1. Nb4RuAlC2 in P-3m1, +6.75% shear strain between [0001] and [11-20]: PET-OMAD-S (machine-learned potential) E_strain 13.67 meV atom⁻¹, tangential stress 4.476 GPa
2. CdHg2ZnTe4 in Pmm2, +1.2% [001] uniaxial strain: Stillinger-Weber (force field) E_strain 0.530 meV atom⁻¹, σ_uniaxial (tensile > 0) 0.438 GPa
3. Nb2W2Mo in I4/mmm, +3% isotropic strain within the (001) plane: PET-OMat-S (machine-learned potential) E_strain 36.25 meV atom⁻¹, average in-plane stress (σ_xx + σ_yy)/2 (tensile > 0) 11.21 GPa
4. CaGa2P2 in P6_3/mmc, +1.6% isotropic strain within the (0001) plane: PBE E_strain 4.587 meV atom⁻¹, average in-plane stress (σ_xx + σ_yy)/2 (tensile > 0) 2.216 GPa